DFT-PBEsol run on BaGa2Ni [Cmcm, orthorhombic], Cu_Ni, 1 of 8 replaced finished: N(E) within ~0.4 eV of EF = 0.561 states/eV per atom
DFT (LDA) run on Mo3SnS7Te [P3m1], Cr substituting for Mo (site 1 of 3), 1 in 9 finished: N(E) within ~0.4 eV of EF = 0.141 states/eV per atom, total magnetic moment per cell = 0.002 μ_B, maximum local spin moment = 0.035 μ_B
DFT-PBEsol run on Fe3Pt5 [P2/m, monoclinic], Al_Pt (site 4 of 4), 1 of 20 replaced finished: N(E) within ~0.4 eV of EF = 0.856 states/eV per atom, electron spin polarization in an energy window around EF = 2.03 %, total magnetic moment per cell = 0.826 μ_B, maximum local spin moment = 3.115 μ_B
DFT-PBEsol run on CHfSbZr [P63mc, hexagonal], neutral C_i, 32-atom simulation cell finished: N(E) within ~0.4 eV of EF = 0.422 states/eV per atom